Calculated properties

We ran r2SCAN on orthorhombic Ca₂In₂O₅ (Ima2) and found that its refractive indices for light polarised (along a) is 1.989, its refractive indices for light polarised (along b) is 1.969 and its refractive indices for light polarised (along c) is 1.977.
When A15 Mo₃Ge (Pm-3n) is calculated with r2SCAN (remark: In frozen waves, with the same functional and other k-points, the mode nearest to the one at 242 cm⁻¹ lies at 252, so that frequency is doubtful), the highest mode slope is 2.9 cm-1/GPa, the highest mode Gruneisen parameter is 2.83, the least Gruneisen parameter of modes from 50 cm-1 is 1.44 and the bulk modulus is 252 GPa.